Within MACE-MPA-0+D3(BJ) (machine-learned potential), Ga5InPAs5 in Cm is found to have a bulk modulus of 73 GPa.

Within MACE-MPA-0 (machine-learned potential), InScO3 in R32 (ordering with R32 symmetry, 88% of pairs unlike) is found to have a bulk modulus of 164 GPa.